With DFT (r2SCAN), we obtain for a Sn-for-Hf substitution next to the O self-interstitial in monoclinic hafnium oxide (P2<sub>1</sub>/c) (charge 0, at a 3-fold site of O, C1 symmetry, local vibrational mode: the only one, mainly a stretch of O-O) a fractional contribution of the defect's oxygen atom to the kinetic energy of the mode of 0.50 and a squared amplitude of the normalized mass-weighted eigenvector on one O atom at a distance of 1.48 Å from the defect O of 0.49. Calculations on C on Si's site next to F on O's site in alpha-quartz SiO2 (P3221) (charge +1, C1 symmetry, local vibrational mode: the 4th highest of 4, mainly a stretch of Si-F, in a phonon gap) with DFT (r2SCAN) (remark: may lie within the host's longitudinal optical band) yield a fractional contribution of the defect's fluorine atom to the kinetic energy of the mode of 0.47, a kinetic energy fraction of the mode localized on a Si neighbor at 1.59 Å from the defect F of 0.44 and an inclination to the c axis of the motion of the fluorine atom in the defect of 68 deg. Calculations on Ti on Si's site next to interstitial H in β-Si3N4 (P63/m) (charge -1, Cs symmetry, local vibrational mode: the 6th highest of 8, mostly of atoms other than the defect's H, in a phonon gap) with DFT (r2SCAN) yield a fraction of the mode's kinetic energy on one N atom 2.12 Å from the defect H atom of 0.40, a mode kinetic energy fraction on the larger contributor of 2 nearby N atoms of 0.12, a normalised kinetic energy distribution (KED) weight of the N atom contributing less to the mode out of 2 nearby of 0.10, a kinetic energy fraction of the mode localized on the larger contributor of the 2 Si neighbors at 1.78 Å from the defect H of 0.09, a squared amplitude of the normalised mass-weighted eigenvector on a Si atom 1.78 Å from the defect H, smaller of 2 such values of 0.09 and a fraction of the mode's kinetic energy on one N atom 2.06 Å from the defect H atom of 0.04. Calculations on a N interstitial in cubic indium oxide (charge 0, C1 symmetry, local vibrational mode: the highest of 3, mainly a stretch of O-N) with DFT (r2SCAN) yield a fractional contribution of the defect's nitrogen atom to the kinetic energy of the mode of 0.50, a fraction of the mode's kinetic energy on one O atom 1.35 Å from the defect N atom of 0.50 and an angle between ⟨110⟩ and the displacement of the defect N atom of 13 deg.